DFT results

TaNbSi2C4 (P3m1), 1 + 1 superlattice by PBEsol => DOS near EF (about ±0.4 eV) 0.367 states/eV per atom, max. Γ phonon freq. (computed cell) 719.4 cm-1
AgNiPdSn (P3m1) by MS2 => DOS near EF (about ±0.4 eV) 0.455 states/eV per atom
Ti2AlBi (Pmma) by PBE => DOS near EF (about ±0.4 eV) 0.881 states/eV per atom
VW (Pm-3m), 1:1 superlattice by r2SCAN => DOS near EF (about ±0.4 eV) 0.754 states/eV per atom, polarization-averaged intraband plasma energy 7.850 eV, directionally averaged resistivity–mean free path product 5.697 10⁻¹⁶ Ω m²